Calculations on VCdBr4 (C2/m) with HSE06+D3(BJ) yield a ΔEf of -1.41 eV/atom.
With HSE, we obtain for AgCuGa2TeS3 (Cm, #8) a ΔEf of -0.56 eV/atom.